| Compound | Space group | System | Theory | Result |
|---|---|---|---|---|
| Bi2Ru2O7 | Fd-3m | -0.5% biaxial strain in the (001) plane | LDA | density 9.274 g/cm³; mean distance to the nearest neighbour 2.028 Å; shortest distance from Bi to its first shell of neighbours 2.200 Å; longest distance from Bi to its first shell of neighbours 2.200 Å |
| Sn3Pb3C4Ge2 | P3m1 | - | rev-vdW-DF2 | formation energy 0.95 eV per atom |
| YCd4PO4 | P4/mmm | +0.8% biaxial strain in the (001) plane | GGA-PBE | lattice constant a 4.695 Å; lattice constant c 7.761 Å; density 6.149 g/cm³; mean distance to the nearest neighbour 2.336 Å; shortest distance from O to its first shell of neighbours 2.230 Å; longest distance from O to its first shell of neighbours 2.349 Å |
| NdMo6Te8 | R-3 | - | GGA-PBEsol | formation energy -0.42 eV per atom |
| K3TaBi2O9 | P4/mmm | - | TPSS | calculated band gap 0.00 eV |
| BaCaHfZrO6 | I-4 | +0.5% biaxial strain in the (100) plane | r²SCAN | calculated smallest direct gap 4.380 eV |
| ThAl2 | P6/mmm | +2.4% uniaxial strain along [0001] | r²SCAN | calculated band gap 0.00 eV |
| In3P2As | I-4m2 | - | rev-vdW-DF2 | bulk modulus 56 GPa |
| K4ZnBiAs | R3m | (10-10)-plane biaxial strain: -0.5% | GGA-PBE | energy relative to the unstrained cell 0.193 meV/atom; mean in-plane stress, positive in tension -0.150 GPa |
| HfZrTi2O8 | Pm | - | GGA-PBE | shortest distance from O to its first shell of neighbours 1.936 Å; longest distance from O to its first shell of neighbours 2.155 Å |
| Zr2WMoS8 | Pm | (001)-plane biaxial strain: +2% | LDA | calculated band gap 0.00 eV |
| TiS | R-3m | - | PW91 | density of states within about 0.2 eV of the Fermi level 0.821 states/eV per atom |